First-principles data

Ga2AlMn6MgAs3 [P-6m2] was studied in PET-OMat-S (machine-learned potential), where its elastic stiffness c44 equals 51.37 GPa, its highest phonon frequency at q = 0 for the cell used in the calculation equals 389.2 cm⁻¹, its ΔE_mix vs. P-6m2 MgMn6Ga3As3 and P-6m2 MgMn6Al3As3 equals 2.906 meV per atom, its Voigt-Reuss-Hill Poisson ratio ν_VRH equals 0.247, its polycrystalline P-wave velocity equals 5.615 km/s and its transverse elastic wave velocity in the polycrystal equals 3.254 km/s.

Within r2SCAN meta-GGA, chalcopyrite CdGeAs2 [I-42d] is found to have an elastic stiffness c44 of 41.83 GPa, a Voigt-Reuss-Hill Poisson ratio ν_VRH of 0.285, a polycrystalline P-wave velocity of 4.319 km/s, a transverse elastic wave velocity in the polycrystal of 2.370 km/s and a θ_D^el of 267.9 K. Experiment gives it a C44 of 42.1 GPa (chalcopyrite, single crystal, 290 K, ultrasonic wave velocity), a Poisson's ratio of 0.32, a longitudinal speed of sound of 3.78 km/s and a Debye temperature of 253 K (single crystal).

Within GGA-PBEsol, chalcopyrite MgSiP2 [I-42d] is found to have an elastic stiffness c44 of 49.62 GPa, a Voigt-Reuss-Hill Poisson ratio ν_VRH of 0.315, a polycrystalline P-wave velocity of 7.164 km/s, a transverse elastic wave velocity in the polycrystal of 3.723 km/s and a θ_D^el of 451.7 K.

RuHfBa2O6 [P4/mmm] was studied in SevenNet-0 (machine-learned potential) (remark: not the ground state), where its elastic stiffness c44 equals 74.12 GPa and its Voigt-Reuss-Hill Poisson ratio ν_VRH equals 0.285.